formula	space group	system	method	remark	result
SiH2Cl2* → SiHCl2* + H* on Si-terminated C54-TiSi2(111) with 5.9 I/nm² preadsorbed	-	supercell area of 1.36 nm²	RPBE//rev-vdW-DF2	the surface itself rearranges; the layer rearranges into a lower form than its reference; the layer has a lower arrangement that the search missed; counts from the reactant's rearranged layer; the top may be too high, as its layer is in a higher form than the reactant's; the reactant is unbound in this method, so this means little	activation barrier from the adsorbed reactant 1.57 eV
adsorbate-free α-Al2O3(1-102)	-	ordered monolayer of the carboxylic acid C13H26O2 (R-COOH → RCOO* + H*, R = dodecyl, H* on a surface anion), 4.11 molecules/nm², 1 per cell	rev-vdW-DF2	not checked against measurements	reaction energy per molecule (from the uncoated surface and the gas, negative if favourable) -3.92 eV; reaction energy per area (from the uncoated surface and the gas, negative if favourable) -16.1 eV/nm²
wurtzite BeO	P63mc	Ar(i) center, most stable configuration on the diffusion path	r²SCAN	a rival form or path lies close; not checked against measurements	relaxation volume (charge 0) 23.0 Å³
amorphous In-Ga oxide (In:Ga = 1:5)	-	O atom (bonded to 3 Ga at 1.81 to 2.11 Å), defect-free, quenched sample 6	LAK on r²SCAN geometries	such values missed their lab check; a learned potential made the glass	quadrupole coupling C_Q of ¹⁷O 4.21 MHz
alpha-cristobalite SiO2 (101) surface carrying 4.9 × 10¹⁴ single silanols/cm²	-	band of the O-H stretch of OH bonded to Si (one mode per cell) at the reacting site after the step In-O-H* + HfCl4 → In-O-HfCl3* + HCl (earlier: InMe3 binds at O-H and loses Me as CH4, then H2O replaces the grafted group's Me with OH, releasing CH4 (twice)), 1.6 nm² surface cell	r²SCAN+rVV10	such values missed their lab check in r2SCAN+rVV10; the product may have lower forms	harmonic wavenumber 3831 cm-1; anharmonic wavenumber (Morse estimate) 3646 cm-1; harmonic wavenumber with D in place of H 2790 cm-1
the aqueous cleavage of the Ge-Ge bond of GeH(GeH3)2-GeH3 (a cluster model of germanium) by HF with H3O⁺	-	3 further explicit waters, etchant at 1 mol/L, its parts already together, dissociative path	PBE0-D3(BJ)/SMD//B3LYP-D4	this method missed its lab check; no saddle was found, so a constrained structure stands in for it	Gibbs energy of the second transition state relative to the separated reactants (Ge-F forms and H transfer, 25 °C) 137.0 kJ/mol
amorphous In-Ga-Zn-O (In:Ga:Zn = 2:3:1)	-	O atom (bonded to 1 In, 1 Ga and 2 Zn at 1.84 to 2.19 Å), pristine structure from quench run 7	LAK on r²SCAN geometries	such values missed their lab check; a learned potential made the glass	quadrupole coupling C_Q of ¹⁷O -4.70 MHz
diamond cubic Si	Fd-3m	Sb on Si's site next to Se on Si's site, in its lowest form at each charge	DD-r²SCAN	-	lowest principal value of the elastic dipole (positive if it expands the crystal) (charge 0) 6.8 eV; middle principal value of the elastic dipole (positive if it expands the crystal) (charge 0) 6.8 eV; highest principal value of the elastic dipole (positive if it expands the crystal) (charge 0) 14.6 eV
H interstitial in low-density amorphous InGaZnO4 (5.24 g/cm³)	-	-	HSE	a learned potential made the glass; the activation energy is too high, to judge by measurements	standard deviation over samples of the long-range migration barrier from the deepest site (charge +1) 0.13 eV
monoclinic HfO2	P21/c	Nb on Hf's site next to interstitial H, in its lowest form at each charge	HSE	the supercell may bias an open shell's anisotropy; not checked against measurements	transition level above the valence band top at a hydrostatic volume change of -1.5% (0/-1) 4.323 eV; transition level above the valence band top at a hydrostatic volume change of +1.5% (0/-1) 4.205 eV; transition level above the valence band top at -2% biaxial strain in the (001) plane (0/-1) 4.441 eV; transition level above the valence band top at +2% biaxial strain in the (001) plane (0/-1) 4.107 eV; transition level above the valence band top at -1% strain under uniaxial stress along [100] (0/-1) 4.322 eV; transition level above the valence band top at +1% strain under uniaxial stress along [100] (0/-1) 4.187 eV
bare InAs(110)	-	etch step CH3F(g) → CH3 (on 1 As) + F (on 1 In) (CH3F breaking its C-F bond), 1.57 nm² cell	r²SCAN+rVV10	its k-points omit Γ, so the gap may be too wide	highest occupied level of the slab (before the step, relative to vacuum) -5.40 eV; lowest unoccupied level of the slab (before the step, relative to vacuum) -3.72 eV
InP	F-43m	knocked-on phosphorus atom, [0.17 -1 0.01] recoil in a 144-atom cell at 0 K, 4-fold In coordination, launched 48° from the vector to a bonded neighbour, initial line of flight passing 1.7 Å from the In atom 4.6 Å ahead	r²SCAN molecular dynamics	not checked against measurements	energy stored in the relaxed damage (after a recoil of 15.7 eV) 4.98 eV; energy stored in the relaxed damage (after a recoil of 17.2 eV) 6.11 eV
Si4O5N2 on Si(001)	-	Si dangling bond (backed by three Si, a model of the Pb1 centre) with added S near the interface, 1.1 Å into the Si from interface 2	r²SCAN	one site in one model; shallow levels aren't counted; a lower structure may be missing; the passivant also bonds to other atoms	stable charge with the Fermi level at the VBM of Si 1 e; stable charge with the Fermi level at the CBM of Si -1 e
Ru	P63/mmc	ordered alloy with Co on 1 of 16 Ru sites, neutral Ru15Co cell of symmetry P-6m2, in tension along [0001], other stresses relaxed	GGA-PBEsol	may be of another magnetic state	true tensile stress (at 10.4% tensile strain) 43.6 GPa; true tensile stress (at 10.8% tensile strain) 43.5 GPa; true tensile stress (at 11% tensile strain) 43.1 GPa; true tensile stress (at 11.2% tensile strain) 43.3 GPa; true tensile stress (at 11.6% tensile strain) 42.7 GPa; true tensile stress (at 11.9% tensile strain) 42.8 GPa
Ga2O3 in the amorphous state	-	O atom (bonded to 3 Ga; 3.15 Å from the defect) at an O vacancy holding two H (charge +2; as one H on metal and a hydroxyl; the missing O was bonded to 3 Ga; nearest metals Ga at 1.9 Å, Ga at 2.3 Å, Ga at 2.5 Å, Ga at 2.7 Å and Ga at 2.9 Å)	r²SCAN	such values missed their lab check; a learned potential made the glass	quadrupole coupling C_Q of ¹⁷O 4.79 MHz; field-gradient asymmetry η 0.69
hexagonal La2O3	P-3m1	(Zr(La)–O(i)) defect complex, charge +2, spin 1/2, about C1 symmetry, nucleus: O with 1 O at 1.33 Å and 4 La at 2.60 to 2.82 Å, 1.33 Å from the atom with the most spin	HSE	-	isotropic ¹⁷O hyperfine coupling a -31.7 MHz; axial ¹⁷O hyperfine coupling b (A∥ = a + 2b) -61.7 MHz; quadrupole coupling eQVzz/h of ¹⁷O -15.5 MHz; field-gradient asymmetry η 0.81; net spin on the atom (in its Voronoi cell) 0.338 electrons; net s spin on the atom (in its PAW sphere) 0.006 electrons
adsorbed SiHI2 on tetragonal WSi2(112) (Si termination, 14.5 F/nm² preadsorbed)	-	supercell area of 1.24 nm²	optB88-vdW//rev-vdW-DF2	the same calculation in rev-vdW-DF2 missed its lab check on clean surfaces; the surface itself rearranges; the layer rearranges into a higher form than its reference, and a lower one may exist; an adsorbed state may be short-lived; the layer has a lower arrangement that the search missed; may include a further rebuilding of the surface	change in adsorption energy from the clean surface (positive if weaker) 0.75 eV
GaN	-	(Li(Ga)–S(N)) defect complex, total magnetic moment 2 μB for q = +1 and 1 μB for q = 0	r²SCAN	one charge would lose its carrier to a band	mass-weighted displacement ΔQ between the charge states (+1/0) 1.44 amu^½ Å; largest displacement of an atom between the charge states (+1/0) 0.15 Å
dissociation of adsorbed CF3C(O)2CC(CF3)O into adsorbed CF3C(O)CC(CF3)O and O on Ir(100)	-	-	harmonic transition-state theory on optB88-vdW//rev-vdW-DF2	the same calculation in rev-vdW-DF2 missed its lab check on barriers	log10 of the forward rate constant in s⁻¹ (200 °C) 11.4; log10 of the forward rate constant in s⁻¹ (300 °C) 11.8; log10 of the forward rate constant in s⁻¹ (400 °C) 12.1; log10 of the backward rate constant in s⁻¹ (300 °C, per site at unit coverages) 5.5
the product complex of the gas-phase ligand exchange Co(CH2CHCH2)(CO)3 + SiCl4 → CoCl(CO)3 + SiCl3CH2CHCH2	-	singlet	ωB97X-V	-	total Hirshfeld charge on the first reactant's atoms 0.22 e
formation of the [Zr(C2H3O2)2(OH)3]⁻ anion by H⁺ release from aqueous [Zr(C2H3O2)2(OH)2(H2O)]	-	ligand, in any protonation state: acetate	ωB97M-V/SMD//B3LYP-D4 with no outer waters and a literature proton hydration energy	this method missed its lab check; the method's mean absolute error on like measurements is 4.1 log units	pKa at 25 °C 4.6; standard Gibbs energy of reaction at 25 °C 26.5 kJ/mol
wet-etch reaction in which OH⁻(aq) breaks the Si-Si bond of silicon native oxide modeled as a SiH(OSiH3)2-SiH3 cluster	-	associative pathway, 3 additional explicit waters, etchant concentration 1 mol/L	LC-ωPBE-D3(BJ)/SMD//B3LYP-D4	this method missed its lab check	log10 of the Eyring rate per bond in s⁻¹ (25 °C, 1 mol/L of etchant) 5.5
amorphous oxide of In and Zn in the atomic ratio 1:3	-	Zn atom (neighbours O at 1.81, 1.90 and 1.92 Å; nearest metal Zn at 2.76 Å; 2.36 Å from the defect) at an O vacancy (charge +2; the missing O was bonded to 1 In and 3 Zn; nearest metals Zn at 2.4 Å, In at 2.4 Å, Zn at 2.5 Å, Zn at 2.7 Å and Zn at 2.9 Å)	LAK on r²SCAN geometries	such values missed their lab check; a learned potential made the glass	quadrupole coupling C_Q of ⁶⁷Zn 58.5 MHz; field-gradient asymmetry η 0.45
cubic SrTiO3	Pm-3m	Rh(Ti) center, Δμi = 0 for all elements, relative to the elemental phases	HSE	a hybrid suits this metal reservoir poorly; not checked against measurements	formation energy with Fermi level in mid gap 7.37 eV; most stable charge with Fermi level in mid gap -1 e; formation energy with Fermi level at valence band top (charge +2) 6.36 eV; formation energy with Fermi level at valence band top (charge +1) 6.90 eV; formation energy with Fermi level at valence band top (charge 0) 7.84 eV; formation energy with Fermi level at valence band top (charge -1) 9.04 eV